[DFT-r2SCAN] interstitial H near the interface of orthorhombic Hf0.5Zr0.5O2(100) on amorphous SiO2, 0.9 Å into the amorphous SiO2 from interface 1, bonded to 1 O at charge +1, bonded to 1 Si at charge -1 (remark: one site in one model; the same calculation in HSE06 missed its lab check): defect charge transition energy (+1/-1) above the valence band edge of orthorhombic Hf0.5Zr0.5O2 = 3.18 eV